formula & space group & system & functional & result \\
\hline
MoN$_2$ & P6$_3$/mmc, no. 194 & -1.2% uniaxial strain along [11-20] & r²SCAN & energy relative to the unstrained structure 2.115 meV atom⁻¹; uniaxial stress (tension positive) -5.718 GPa \\
KLi4NBr2 & R-3m & - & HSE06 & Debye temperature from elastic wave velocities 309.5 K \\
Ga$_3$Al$_2$P$_2$Sb$_3$ & R3m, no. 160 & - & r²SCAN & electron effective mass m* 0.19 m_0 \\
Ba3MgO & Pm-3m & +1% biaxial strain in the (001) plane & r²SCAN & lowest q = 0 optical phonon frequency ν$_{opt}$ (minus sign if imaginary) 28.83 cm-1 \\